DFT results

Within PBE0-D3(BJ)/SMD//B3LYP-D4, the oxidative reaction of the HO₂⁻ ion with the Ge–Ge linkage of Ge(GeH₃)₂F–GeH₃ (a molecular model of germanium) in aqueous medium (microsolvated by 3 additional H2O, c(etchant) = 1 mol/L, oxidation in multiple steps) (remark: this method missed its lab check) is found to have a reactant-complex free energy at 25 °C, referenced to the free reactants of 20.3 kJ mol⁻¹, a ΔG(separated reactants → intermediate adduct) at 25 °C of -0.5 kJ mol⁻¹, a free energy of the second transition state (formation of the Ge-O bond with cleavage of the Ge-Ge and O-O bonds) with respect to the isolated reactants at 25 °C of 64.3 kJ mol⁻¹ and a ΔG of the product complex vs. separated reactants (25 °C) of -348.0 kJ mol⁻¹.
the cleavage of the P–F bond of [PH(O)₂-F]⁻ by OH⁻ in water (microsolvated by 3 additional H2O, c(etchant) = 1 mol/L, direct path without an adduct) was studied in DLPNO-CCSD(T)/CBS//B3LYP-D4 plus ωB97M-V/SMD solvation (remark: this method missed its lab check; continuum solvation is poor at so high a charge), where its reactant-complex free energy at 25 °C, referenced to the free reactants equals 29.0 kJ mol⁻¹, its Gibbs free energy of the transition state (P–O formation, P–F cleavage) relative to the separated reactants at 25 °C equals 90.2 kJ mol⁻¹ and its ΔG of the product complex vs. separated reactants (25 °C) equals -38.4 kJ mol⁻¹.
Within LC-ωPBE-D3(BJ)/SMD//B3LYP-D4, the aqueous Si(OH)₃-CH₂SiH₃ + HF reaction (Si-C cleavage, SiC or SiCO cluster model) (1 further explicit water, etchant at 1 mol/L, dissociative path) (remark: this method missed its lab check) is found to have a reactant-complex free energy at 25 °C, referenced to the free reactants of 23.4 kJ mol⁻¹, a Gibbs energy of the first transition state relative to the separated reactants (Si-C breaks and 2 H transfers, 25 °C) of 164.7 kJ/mol, a free-energy change at 25 °C from the separated reactants to the intermediate with the bond broken and the site left vacant of 132.9 kJ mol⁻¹, a relative Gibbs energy of TS2 at 25 °C (forming Si–F bond, 2 H transfers, separated reactants = 0) of 160.9 kJ mol⁻¹ and a ΔG of the product complex vs. separated reactants (25 °C) of -72.4 kJ mol⁻¹.
the aqueous cleavage of the Si-N bond of Si(OH)3-N(SiH3)2 (a cluster model of silicon nitride) by H2F3⁻ (3 further explicit waters, etchant at 1 mol/L, associative path) was studied in ωB97M-V/SMD//B3LYP-D4 (remark: this method missed its lab check), where its reactant-complex free energy at 25 °C, referenced to the free reactants equals 8.8 kJ mol⁻¹, its G_rel of the 1st TS (forming Si–F bond, 25 °C, zero at separated reactants) equals 46.9 kJ mol⁻¹, its ΔG(INT1, adduct) at 25 °C relative to separated reactants equals 38.0 kJ mol⁻¹, its TS2 free energy referenced to the free reactants (H-transfer step, T = 25 °C) equals 50.2 kJ mol⁻¹, its relative Gibbs energy of the adduct INT2 (25 °C, separated reactants as zero) equals 10.7 kJ mol⁻¹ and its free energy of the third transition state (Si-N bond breaking) with respect to the isolated reactants at 25 °C equals 11.6 kJ mol⁻¹.